Formula  Symmetry  Functional  Lattice constant a [Å]  Cell length c [Å]
Rh3HfGe2  P63/mmc, no. 194  r2SCAN  4.244  11.65